DFT results

CuBS2 (I-42d), Se substituting for B, 1 in 10 | DD-RSH-CAM | computed occupied-unoccupied gap: 0.945 eV | net magnetic moment of the simulation cell (spin only): 1 μ_B | largest single-site spin moment (m_max): 0.229 μ_B
CuBC4N4 (P-43m), molybdenum-on-copper substitution (MoCu), 1 out of 4 | HSE12s (remark: doubtful: the cell's symmetry or starting geometry may have kept it from a lower structure) | computed occupied-unoccupied gap: 0.303 eV
Ga3AsSb2 (Pmm2), neutral Ga vacancy (site 3 of 4), 24-atom cell | r²SCAN | computed occupied-unoccupied gap: 0.000 eV
In3Al3N4P2 (P1) | HSE06 | computed occupied-unoccupied gap: 0.031 eV
TiS2 (I4_1/amd), gadolinium-on-titanium substitution (GdTi), 1 out of 8 | r²SCAN | computed occupied-unoccupied gap: 0.000 eV
PtTe2 (Pa-3) | GGA-PBEsol | computed occupied-unoccupied gap: 0.000 eV
In5Ga3Se7S (P1) | rVV10 | computed occupied-unoccupied gap: 0.076 eV
Zr2SeTe3, Nb substituting for Zr (next to 6 Te) in a sheet, 1 in 12 | HSE06 | computed occupied-unoccupied gap: 0.000 eV
rutile SnO2 (P4_2/mnm), iridium-on-tin substitution (IrSn), 1 out of 8 | LDA | computed occupied-unoccupied gap: 0.000 eV
MgBi2O6 (P4_2/mnm), arsenic-on-bismuth substitution (AsBi), 1 out of 8 | TM (remark: doubtful: the k-points may have missed a band edge, or a crossing of bands) | computed occupied-unoccupied gap: 0.057 eV
Mg2Cd2STe3 (Pm), chlorine-on-sulfur substitution (ClS), 1 out of 4 | HSE06 | computed occupied-unoccupied gap: 0.000 eV
GeBi2Te4 (R-3m), silicon-on-tellurium substitution (SiTe) (3-fold site), with 25% silicon | r2SCAN+rVV10 | computed occupied-unoccupied gap: 0.000 eV
ScCuSe2 (P2/m), antimony-on-selenium substitution (SbSe) (next to 2 Cu and 3 Sc), 1 out of 16 | GGA-PBEsol | computed occupied-unoccupied gap: 0.000 eV
AgInSe2 (R-3m) | HSE06 | computed occupied-unoccupied gap: 0.195 eV
W4STe7 (P3m1), As substituting for Te (site 1 of 7), 1 in 28 | HSE06 | computed occupied-unoccupied gap: 0.143 eV | largest single-site spin moment (m_max): 0.185 μ_B
HfSiC2 (P-4m2) | SOGGA11 | computed occupied-unoccupied gap: 0.000 eV
Ga4B2As5Sb (P3m1), neutral B vacancy (site 1 of 2), 36-atom cell | LDA | computed occupied-unoccupied gap: 0.000 eV
Al4NP3 (Amm2) | optB88-vdW | computed occupied-unoccupied gap: 0.000 eV
WSSe (Pmma), neutral missing selenium atom (VSe), 24-atom simulation cell | GFN1-xTB (tight binding) (remark: doubtful: it relaxed to a cell whose proportions differ from the given one's by over 8%) | computed occupied-unoccupied gap: 0.157 eV
MoBr3 (Pmmn), neutral missing molybdenum atom (VMo), 32-atom simulation cell | HSE06 | computed occupied-unoccupied gap: 0.667 eV | net magnetic moment of the simulation cell (spin only): 0.000 μ_B | largest single-site spin moment (m_max): 2.218 μ_B
PbSnSeTe (P2/m), sulfur-on-tellurium substitution (STe) (next to 2 Pb and 4 Sn), with 12.5% sulfur | HSE06 | computed occupied-unoccupied gap: 0.151 eV
ordered In0.875Ga0.125As (I-4m2) | sX-LDA | computed occupied-unoccupied gap: 0.060 eV
CaRu2O6 (P-31m) | HISS | computed occupied-unoccupied gap: 0.024 eV
Rb2RhF6 (P-3m1), K substituting for Rb, 1 in 6 | HSE06 | computed occupied-unoccupied gap: 2.254 eV | net magnetic moment of the simulation cell (spin only): 3 μ_B | largest single-site spin moment (m_max): 0.690 μ_B